Calculated properties

* (001)-oriented B20 cobalt monosilicide surface (space group P213), 6.7 Å film: MACE-MPA-0 (machine-learned potential) surface energy per unit area 1.98 J m-2
* Janus SnSSe, sheet, 5 layers: HSE06@PBE calculated Eg^dir 1.322 eV